Computed values

Crystal	System	Theory	Remark	Initial-state In 1s binding-energy shift (relative to its element's mean in the defect-free film) [eV]	Initial-state In 1s binding-energy shift (relative to the same atom without the defect) [eV]
amorphous InGaZnO4 (cooled at 3 K/ps)	In atom (bonded to 5 O; 3.16 Å from the defect) at an O vacancy holding one H (charge +1; as H on metal; the missing O was bonded to 1 In and 2 Ga; nearest metals Ga at 1.5 Å, Ga at 2.0 Å, In at 2.5 Å, In at 3.2 Å and Ga at 3.6 Å)	r2SCAN	not checked against measurements; a learned potential made the glass; includes a lasting rearrangement of the glass; without the cell's charged background, about 0.2 eV higher per unit of positive charge; with the core hole its sign may differ	-0.05	-0.07